Calculated properties

Formula; Space group; Theory; Remark; Highest optical phonon frequency at Γ [cm^-1]
NaPtO6I; P312; MACE-MPA-0 (machine-learned potential); without LO-TO splitting; 587
Ga1 N5 Sc3 Y1; #44; DFT-PBEsol; without LO-TO splitting; 646
Fe3 Pd5; #123; MEAM (force field); without LO-TO splitting; 186
Al3 As4 In5 Sb4; #160; PET-OMAD-S (machine-learned potential); without LO-TO splitting; 349